First-principles data

Sc2Zr2N3 [C2/m], (0 0 1) slab, 16.3 Å film by HISS+SOC (remark: doubtful: it includes the strain energy of another functional's geometry) => surface energy σ 2.14 J/m2
TaPd [P4/mmm], (1 1 0) slab, 7.9 Å film by HISS => calculated bandgap energy 0.00 eV
Hf4GaAsN2 [P-6m2], (11-20) slab, 6.6 Å film by HSE (remark: doubtful: it includes the strain energy of another functional's geometry) => surface energy σ 1.82 J/m2
SrHfPt [P4/nmm], (1 0 0) slab, 7.0 Å film by HSE (remark: doubtful: it includes the strain energy of another functional's geometry) => surface energy σ 1.14 J/m2
Mo5Se8Te2 [Cm] by HSE => calculated bandgap energy 1.32 eV
WNi2 [Immm], (110) surface, 10.6 Å film by r²SCAN => surface energy σ 2.64 J/m2
BaFeP [P4/nmm], (1 0 0) slab, 9.5 Å film by GGA-PBEsol => work function 2.77 eV
L12 PtCu3, nickel-for-platinum substitution, 1 in 8 by GGA-PBEsol => density of electronic states g(E) within roughly 0.4 eV on either side of the Fermi level 0.556 states/eV per atom
Mg2PdO4 [Cmmm], sulfur-for-oxygen substitution (4-fold site), 12.5% S by DD-RSH-CAM => calculated widest gap in the density of states around E_F 3.316 eV, calculated electronic gap between occupied and empty levels 3.316 eV
Ta2NbW3Al2 [C2] by PET-OMAD-S (machine-learned potential) => formation energy from the elements -0.10 eV atom⁻¹
Mg3RhAg2 [P-3m1], (10-10) slab, 7.8 Å film by GGA-PBEsol => surface energy σ 1.33 J/m2
Nb4ZnSnC2 [P-6m2], lithium-for-zinc substitution, 1 in 4 by r2SCAN+D3(BJ)-ATM+SOC => density of electronic states g(E) within roughly 0.4 eV on either side of the Fermi level 0.495 states/eV per atom
HfSnPtSe6 [Cm] by rVV10 => cell volume per atom 25.0 Å3/atom
Mg2AgGaSe4 [I-42m], platinum-for-silver substitution, 1 in 8 by r²SCAN => cell spin magnetic moment 1 μ_B, largest atomic spin magnetic moment 0.523 μ_B
VCr3Pt12 [Im-3m] by DFT-LDA => net magnetization 0.56 μ_B/atom
LaSc2BiO6 [Pmm2], neutral Sc vacancy, 30-atom cell by DD-r2SCANH => calculated widest gap in the density of states around E_F 3.689 eV, calculated electronic gap between occupied and empty levels 3.689 eV, cell spin magnetic moment 1 μ_B, largest atomic spin magnetic moment 0.561 μ_B